According to PBEsol, CoW (P4/mmm) has an ab-plane electron-phonon resistivity at room temperature of 7.163 micro-ohm cm, a phonon contribution to the c-axis resistivity at room temperature of 7.756 micro-ohm cm, a λ<sub>e</sub>-ph of 0.266 and an electron mean free path λ (300 K) of 11.60 nm.

According to PBEsol, C49 zirconium disilicide ([100] axis strained uniaxially by -3%) has a lowest optical phonon frequency at Γ (imaginary shown as negative) of 159.8 1/cm.

According to PET-OMat-S+D3(BJ) (machine-learned potential), Mn<sub>2</sub>Cd<sub>3</sub>SeTe<sub>4</sub> (I-4m2) (remark: not the ground state) has a mean atomic volume of 31.6 Å^3/atom.

At the r2SCAN level, ordered Mg<sub>0.5</sub>Cd<sub>0.5</sub>S (P-4m2) shows a lattice parameter a of 4.086 angstrom, a unit cell dimension c of 5.739 angstrom, a ρ of 3.481 g/cm^3 and an avg. NN distance r<sub>NN</sub> of 2.474 angstrom.

According to PBEsol, Ga<sub>2</sub>AlB<sub>2</sub>P<sub>5</sub> (R3m) (under 1.5 GPa pressure) has a mean atomic volume of 16.4 Å^3/atom.

At the r2SCAN level, ScZrBi (P4/nmm) shows a lowest optical phonon frequency at Γ (imaginary shown as negative) of 64.42 1/cm.

At the SevenNet-0 (machine-learned potential) level, Sc<sub>4</sub>P<sub>3</sub>Se (I4/mmm) shows an E<sub>form</sub> of -1.58 eV atom⁻¹.

According to PBEsol, RbPSe3 (Immm) (remark: doubtful) has an average high-frequency dielectric constant of 6.430 and a long-wavelength refractive index n<sub>∞</sub> averaged over polarisation directions of 2.536.

According to HSE06, WCoPt (Imm2) (+1% uniaxial strain along [010]) has a computed VBM–CBM gap of 0.00 eV.

According to HSE06, AgPd<sub>2</sub>Mg (P4/mmm) (in the unit cell of MgPd<sub>2</sub>Zn) has a DOS within ~0.2 eV of E<sub>F</sub> of 0.200 states/eV per atom and a ⟨v<sub>F</sub>⟩ of 10.87 10⁵ m/s.

When CdSe (P63mc) is measured, the band gap is 1.75 eV (n-type). According to MS-B86bl, cadmoselite (cadmium selenide) (under uniaxial strain of +1.5% in the [11-20] direction, other dimensions fixed) has a computed lowest direct bandgap of 0.859 eV.

At the r2SCAN level, Ru<sub>3</sub>Si (Fm-3m) shows a lowest optical phonon frequency at Γ (imaginary shown as negative) of 190.9 1/cm.

According to LAK, ordered Hf<sub>0.75</sub>Zr<sub>0.25</sub>H<sub>2</sub> (I4/mmm) has a DOS within ~0.4 eV of E<sub>F</sub> of 0.185 states/eV per atom.

At the DSH level, ordered MgS<sub>0.25</sub>Se<sub>0.75</sub> (Pm-3m) shows a computed VBM–CBM gap of 3.09 eV.

At the HSE12 level, BiCd<sub>2</sub>Ag<sub>3</sub>O<sub>6</sub> (C2/m) (under biaxial strain of -3% in the (010) plane) (remark: doubtful) shows a computed lowest direct bandgap of 1.426 eV.

According to r²SCAN+rVV10, CuPtNb<sub>2</sub> (C2/m) has a mean atomic volume of 15.4 Å^3/atom.